At the ωB97M-V/SMD//B3LYP-D4 with no outer waters and a literature proton hydration energy level, the aqueous half-reaction [VF3(H2O)3] + e⁻ ⇌ [VF3(H2O)3]⁻ (remark: this method missed its lab check; the method's mean absolute error on like measurements is 0.49 V) shows a standard electrode potential relative to the standard hydrogen electrode (SHE) of -1.34 V.

According to r2SCAN-D4/SMD//B3LYP-D4 with 12 explicit outer waters, the aqueous half-reaction [Cu(C2H3N3)(H2O)5]²⁺ + e⁻ ⇌ [Cu(C2H3N3)(H2O)2]⁺ + 3 H2O (ligand, in any protonation state: 1,2,3-triazole) (remark: the method's mean absolute error on like measurements is 0.30 V) has a standard electrode potential relative to the standard hydrogen electrode (SHE) of 0.24 V.

According to ωB97M-V/C-PCM//B3LYP-D4 with no outer waters and a literature proton hydration energy, the aqueous half-reaction [WO2(OH)2(H2O)2] + e⁻ ⇌ [WO(OH)4(H2O)]⁻ (remark: the same calculation in ωB97M-V/SMD missed its lab check) has a standard electrode potential relative to the standard hydrogen electrode (SHE) of -0.60 V.

According to ωB97M-V/SMD//B3LYP-D4 with no outer waters and a literature proton hydration energy, the aqueous half-reaction [Cu(C2H2O2S)(H2O)3] + e⁻ ⇌ [Cu(C2H2O2S)(H2O)2]⁻ + H2O (ligand, in any protonation state: thioglycolate) (remark: this method missed its lab check; the method's mean absolute error on like measurements is 0.49 V) has a standard electrode potential relative to the standard hydrogen electrode (SHE) of 0.10 V.

According to PBE0-D3(BJ)/SMD//B3LYP-D4 with no outer waters and a literature proton hydration energy, the aqueous half-reaction [Ru(C5H7O2)(H2O)4]²⁺ + e⁻ ⇌ [Ru(C5H7O2)(H2O)4]⁺ (ligand, in any protonation state: acetylacetonate) (remark: the same calculation in ωB97M-V/SMD missed its lab check; the method's mean absolute error on like measurements is 0.38 V; a structure keeps a stray imaginary mode) has a standard electrode potential relative to the standard hydrogen electrode (SHE) of 0.19 V.

At the PBE0-D3(BJ)/SMD//B3LYP-D4 with 12 explicit outer waters level, the aqueous half-reaction [CuF2(H2O)4] + e⁻ ⇌ [CuF2(H2O)2]⁻ + 2 H2O (remark: the method's mean absolute error on like measurements is 0.19 V; a structure keeps a stray imaginary mode) shows a standard electrode potential relative to the standard hydrogen electrode (SHE) of 0.20 V.

According to ωB97M-V/SMD//B3LYP-D4 with 12 explicit outer waters, the aqueous half-reaction [MoF(OH)3(H2O)2] + H⁺ + e⁻ ⇌ [MoF(OH)2(H2O)3] (remark: the method's mean absolute error on like measurements is 0.19 V) has a standard electrode potential relative to the standard hydrogen electrode (SHE) of 0.07 V.

According to r2SCAN-D4/SMD//B3LYP-D4 with no outer waters and a literature proton hydration energy, the reduction half-reaction [VCl<sub>2</sub>(H<sub>2</sub>O)<sub>4</sub>]⁺ + e⁻ → [VCl<sub>2</sub>(H<sub>2</sub>O)<sub>4</sub>] in water (remark: the same calculation in ωB97M-V/SMD missed its lab check; the method's mean absolute error on like measurements is 0.26 V) has a standard electrode potential relative to the standard hydrogen electrode (SHE) of -0.11 V.